Q: What does ωB97X-D3(BJ) give for the entrance-channel complex of the gas-phase RhCl3 + NH3 → RhH(NH2)Cl3 oxidative addition (singlet state)?
A: The distance between the N and H atoms whose bond is broken in the reaction is 1.02 Å, the Mayer bond order (MBO) of the N–H bond cleaved during the reaction is 0.94, the rhodium–nitrogen distance for the bond that the reaction forms is 1.96 Å, the bond order (Mayer) of the Rh–N bond formed on going from reactants to products is 0.80, the rhodium–hydrogen distance for the bond that the reaction forms is 2.46 Å and the bond order (Mayer) of the Rh–H bond formed on going from reactants to products is 0.03.

Q: What does transition-state theory on rev-vdW-DF2//r2SCAN+rVV10 give for tetrakis(ethylmethylamido)hafnium adsorbed on clean (001) surface of C54-type TiSi<sub>2</sub> (1.57 nm² supercell, gas pressure 10 Pa) (remark: not checked against measurements; includes a rearrangement of the surface; the slab has a lower form)?
A: The log₁₀ of the equilibrium fractional surface coverage of the undissociated molecule at 250 °C, reactions excluded is 0.0.

Task: estimate the rev-vdW-DF2 result for clean RuAl(110) with adsorbed SiCl<sub>4</sub> (adsorbed as the whole molecule, 1.00 per square nanometre) (remark: the same calculation in r2SCAN+rVV10 missed its lab check; at best metastable, as a reacted form is lower in r2SCAN+rVV10).
Answer: binding energy to the surface (negative if bound) -0.74 eV

Q: What does HSE06 + a hydrogenic model with r2SCAN's band mass give for an Al interstitial defect in rhombohedral dibismuth tritelluride [#166] (remark: a lower state may be missing; spin-orbit coupling matters here, and is left out; this method missed its lab check)?
A: The (+/0) defect level above the top of the valence band is 0.83 eV and the (+/0) defect level below the bottom of the conduction band is 0.00 eV.

Q: What does ωB97M-V//r2SCAN+rVV10 give for BuPO3H2 adsorbed on amorphous HfO2 with 6.7 OH per nm² (coverage 0.42 per nm², reacted: split into C4H10PO3 (on Hf) and H (on O), 1 O-H bond opened) (remark: not checked against measurements; one small patch, and a learned potential made the glass; other products may be lower)?
A: The adsorption energy of the reacted state relative to the gas-phase molecule (negative if exothermic) is -2.66 eV.

Q: What does r2SCAN+rVV10 give for t-Hf<sub>0.5</sub>Zr<sub>0.5</sub>O<sub>2</sub>:Sc (P42/nmc) with 6.25% Sc on the cation sublattice and 1.56% charge-compensating V_O on the O sublattice (ε<sub>xx</sub> = ε<sub>yy</sub> = -3% referred to the polar phase's (001) plane, this phase's own lowest-energy orientation, one SQS realization, Hf<sub>15</sub>Zr<sub>15</sub>Sc<sub>2</sub>O<sub>63</sub>)?
A: The effective coordination number (ECN) of O is 3.4 and the average bond length l<sub>av</sub> of O is 2.132 Å.

Task: estimate the transition-state theory on HSE06-D3(BJ)//r2SCAN+rVV10 with a CCSD(T) cluster correction result for the reaction PH3(g) → PH2* + H* (dissociative adsorption) at the two atoms of the upper terrace's last dimer (bare Si and bare Si) on otherwise H-covered Si(001)-2×1 with rebonded SB steps (4.73 nm² cell) (remark: r2SCAN+rVV10 missed its lab check on barriers).
Answer: log10(rate/s⁻¹) per free site from the gas at 1 Torr, 400 °C 2.5, log10(rate/s⁻¹) per free site from the gas at 1 Torr, 600 °C 2.5, log10(rate/s⁻¹) per free site from the gas at 1 Torr, 800 °C 2.5, log10(rate/s⁻¹) per free site from the gas at 1 Torr, 1000 °C 2.6, log10 of the rate constant in s⁻¹ from the adsorbed state at 400 °C 7.8 and log10 of the rate constant in s⁻¹ from the adsorbed state at 600 °C 8.9

Q: What does LDA give for ZrO<sub>2</sub> (polar orthorhombic Pca2₁) doped with Ba on 6.25% of the cation sublattice and charge-balanced by vacancies on 3.12% of O sites (0 GPa, one Zr<sub>30</sub>Ba<sub>2</sub>O<sub>62</sub> quasirandom supercell, spatially uniform +P to −P switching, cross-plane oxygen motion through Pbcm) (remark: the same calculation in r2SCAN+rVV10 missed its lab check; real films switch at far lower fields)?
A: The homogeneous-switching coercive field from the path's steepest slope, forward is 15.4 MV/cm and the backward-switching intrinsic E<sub>c</sub>, from the steepest gradient of the energy–polarization path is 15.4 MV/cm.

Q: What does r2SCAN+rVV10 give for the reaction Si-O + NH3 → Si-NH2 + H-O of one molecule with one Si-O bond in FSG (SiOF) with 7 at.% F (modeled as Si<sub>36</sub>F<sub>8</sub>O<sub>68</sub>) (at one 1.63 Å bond picked for a low transition state and for a low product, with the attacked Si bonded to 4 O, and the leaving O to 2 Si at an angle of 123° to the bond, in the product) (remark: the glass is a bond-switching model)?
A: The Bader charge on the attacked Si atom is 3.23 e, the Bader charge on the leaving O atom is -1.50 e, the Bader charge of the nitrogen from the molecule is -1.62 e and the net Bader charge on the transferring H is 0.65 e.

Q: What does B2GP-PLYP-D3(BJ)//ωB97X-D3(BJ) give for the gas-phase dissociative electron attachment e⁻ + GaMe2Ph → GaMe2 + Ph⁻ (remark: not checked against measurements)?
A: The thermochemical threshold at 0 K is 2.76 eV.

Task: estimate the rev-vdW-DF2//r2SCAN+rVV10 result for the reaction C6H6N* + H2 → aniline + H* at a full inhibitor layer of aniline (bound by aniline → C6H6N* + ½ H2; 2.0 per nm²) on clean tungsten (110) surface (1.48 nm² surface unit cell) (remark: r2SCAN+rVV10 missed its lab check on layers' densities and losses).
Answer: E(adsorbed products) − E(separated reactants) -0.93 eV, reaction energy including product desorption, relative to the separated reactants 1.87 eV, overall reaction energy, separated reactants to separated products (annealed surface) 1.79 eV and byproduct desorption energy, E<sub>des</sub> 2.80 eV

Task: estimate the ωB97X-D3(BJ) result for the ZrF<sub>3</sub>I···AlFI<sub>2</sub> product complex formed by gas-phase ligand exchange between ZrF<sub>4</sub> and AlI<sub>3</sub> (spin multiplicity 1).
Answer: aluminum–fluorine distance for the bond that the reaction forms 1.79 Å and bond order (Mayer) of the Al–F bond formed on going from reactants to products 0.66

Q: What does r2SCAN on r2SCAN+rVV10 geometries give for a surface Ta atom (bonded to H and 10 Ta, and to O of the adsorbate; level with the adsorbate-free surface's top heavy atom) beside reacted EtOH (split into C2H5O (on Ta) and H (on Ta)) on bare Ta(110) (coverage 0.81 per nm²) (remark: other products may be lower)?
A: The ground-state Bader charge of Ta is 0.39 e and the Bader charge of Ta with the core hole (hole charge included) is -0.30 e.

Task: estimate the ωB97M-V without VV10//ωB97X-D3(BJ) result for gaseous SnHI2 (name: hydridodiiodotin).
Answer: molecular dipole moment 1.64 D

Task: estimate the HSE06 ΔSCF on r2SCAN+rVV10 geometries result for an N atom (bonded to 2 C and Zr; one of 2 alike) of intact adsorbed ZrCp(NMe2)3 on amorphous Si<sub>3</sub>N<sub>4</sub> slab terminated by NH<sub>2</sub> (4.3 nm⁻²) and NH (4.3 nm⁻²) (coverage 0.86 × 10¹⁴ cm⁻²) (remark: its lab check passed, but had no case like this; one small patch, and a learned potential made the glass; the surface is metastable, as it has a lower form; partly dissociated, with a bond stretched by over 18%; a bond of the surface opens).
Answer: BE(N 1s) relative to E<sub>vac</sub> of the surface prior to adsorption (single-line experimental calibration) 402.36 eV and N 1s core-level shift with respect to the substrate line 1.28 eV

Task: estimate the r2SCAN + Kubo-Greenwood on PBEsol geometries result for Si randomly substituted for Nb in niobium disilicide [#180] (Nb-site fraction 10%, overall site fraction 3.2/100, no phonons, direction-averaged) (remark: not checked against measurements; many defects may have changed form on relaxing).
Answer: residual resistivity ρ<sub>0</sub> 173 μΩ·cm and ratio of residual resistivity ρ<sub>0</sub> to defect content 54 μΩ cm per % of sites